{"compound": "CaPbGeO₄", "space_group": "No. 62", "method": "r2SCAN+rVV10", "magnetic moment [μB per atom]": 0.0}
{"compound": "MnVO2", "space_group": "R-3m", "method": "r2SCAN+U", "largest atomic moment [μB]": 4.21, "magnetisation [T]": 0.00, "lead of parallel spins over the best other order [meV per magnetic atom]": -169}
{"compound": "Sr₅CuO₃(O₂)₃", "space_group": "No. 13", "method": "r2SCAN+U+rVV10", "volume [Å³ per atom]": 15}
{"compound": "HgCdBe₂Te₄", "space_group": "No. 82", "method": "DFT-r2SCAN", "formation energy [eV per atom]": -0.4}